Calculated properties

Formula & System & Functional & Remark & Splitting energy into 3-atom + 2-atom adsorbed clusters [eV] \\
\hline
supported Cu_5 cluster on bare α-MoO3(010) & most stable structure located, not reacted with the substrate & r²SCAN+rVV10 & this method missed its lab check; an atom lies within the surface; includes a change of depth between the clusters & -0.31 \\
Ni_5/ZnO(10-10) (wurtzite, bare surface) & most stable structure located, not reacted with the substrate & r²SCAN+rVV10 & this method missed its lab check; rests on an intact structure that is metastable against reacting with the surface & 1.23 \\